Computed values

Compound  Symmetry  System  Method  Result
Zr2ZnSi  Amm2  -  PET-OMat-S (machine-learned potential)  G_VRH 72.24 GPa; VRH-averaged elastic modulus E 180.3 GPa; Poisson's ratio from the Hill-averaged bulk and shear moduli 0.248; speed of sound (longitudinal, polycrystalline) 5.913 km s⁻¹; transverse acoustic velocity vT in polycrystalline form 3.422 km s⁻¹; Debye characteristic temperature from elastic data 427.1 K
Sc2AsTe  P63/mmc  neutral As interstitial, 32-atom cell  DFT-r2SCAN  maximum host-atom displacement 0.392 Å